First-principles data

Formula, Space group, Case, Functional, Result
Al2Sr3Si2, C2/m, "Sn incorporated on the Al sublattice (Sn_Al), substituted fraction x = 1/10", hybrid DFT (HSE06), electronic density of states near the Fermi level (within about 0.4 eV) 0.260 states/eV per atom
Bi2UO6, P-3m1, -, DFT (PBEsol), volume per atom 13.7 Å³ per atom